First-principles data

Formula  Space group  System  Theory  Remark  Result  measured
Ni3Ag3Sn2 intermetallic  Pm, No. 6  uniaxially strained by +0.8% along [100]  GGA-PBEsol  -  density of states within about 0.2 eV of the Fermi energy 0.476 states/eV per atom; energy relative to the unstrained structure 0.187 meV atom⁻¹; uniaxial stress σ (positive in tension) 0.607 GPa  -
alpha-mercury sulfide  -  -3% (0001) biaxial strain  PBE+D3(BJ)  doubtful  calculated band-gap energy 1.02 eV  unstrained HgS (cinnabar (alpha), P3121): band gap 2.1 eV (direct)
RhCo intermetallic  R-3m, No. 166  -  GGA-PBEsol  -  average volume per atom 12.1 Å³ per atom  -
indium aluminum carbide InAl3C3  P-6m2, No. 187  -  LAK  -  calculated band-gap energy 0.00 eV  -